Calculated properties

LaAuO$_3$ (space group No. 57); an optimally tuned hybrid (PBE-based); tuned share of exact exchange at short range 21.7 %; spread of the Wannier function that it's tuned on 1.29 Å²
BaB$_2$S$_2$O$_{10}$ (space group No. 154); an optimally tuned hybrid (PBE-based); tuned share of exact exchange at short range 36.6 %; spread of the Wannier function that it's tuned on 1.51 Å²
RbBiHf$_2$O$_6$ (space group No. 146); an optimally tuned hybrid (PBE-based); tuned share of exact exchange at short range 24.3 %; spread of the Wannier function that it's tuned on 1.42 Å²
Tl$_2$BrCl (space group No. 166); an optimally tuned hybrid (PBE-based); tuned share of exact exchange at short range 38.2 %; spread of the Wannier function that it's tuned on 4.08 Å²
ScHf$_3$N$_5$ (space group No. 8); an optimally tuned hybrid (PBE-based); tuned share of exact exchange at short range 12.8 %; spread of the Wannier function that it's tuned on 2.22 Å²
Rb3LaBr6 (space group R3); an optimally tuned hybrid (PBE-based); tuned share of exact exchange at short range 52.2 %; spread of the Wannier function that it's tuned on 1.79 Å²
KPbF$_3$ (space group No. 161); an optimally tuned hybrid (PBE-based); tuned share of exact exchange at short range 38.2 %; spread of the Wannier function that it's tuned on 2.26 Å²
HfSn$_2$O$_6$ (space group No. 58); an optimally tuned hybrid (PBE-based); tuned share of exact exchange at short range 25.8 %; spread of the Wannier function that it's tuned on 0.86 Å²